First-principles data

| Formula | Space group | Theory | Inverse screening length [Å⁻¹] |
|---|---|---|---|
| LiGaS₂ | Pna2₁ | a fit to the RPA's screening (on r2SCAN's bands) | 1.22 |
| Bi₂Mg₈Te₅ | I4̄m2 | a fit to the RPA's screening (on r2SCAN's bands) | 1.07 |
| Ca3Cd2As2Se2 | R-3m | a fit to the RPA's screening (on r2SCAN's bands) | 1.22 |
| PdSiSe | Pca2₁ | a fit to the RPA's screening (on r2SCAN's bands) | 1.34 |
| Li₂HgSiO₄ | I4̄2m | a fit to the RPA's screening (on r2SCAN's bands) | 1.37 |
| Cd₄OTe₃ | I4̄2m | a fit to the RPA's screening (on r2SCAN's bands) | 1.16 |
| ZnBeS₂ | I4̄2d | a fit to the RPA's screening (on r2SCAN's bands) | 1.32 |
| AlTaN₂ | P6₃/mmc | a fit to the RPA's screening (on r2SCAN's bands) | 1.51 |
| YInAl₂O₆ | Pmn2₁ | a fit to the RPA's screening (on r2SCAN's bands) | 1.48 |
| Mg2SeS | Pmmn | a fit to the RPA's screening (on r2SCAN's bands) | 1.25 |
| SrLa₂Cu₂ZnTe₃Se₃ | Cm | a fit to the RPA's screening (on r2SCAN's bands) | 1.20 |
| Ga₂S₃ | Cmc2₁ | a fit to the RPA's screening (on r2SCAN's bands) | 1.24 |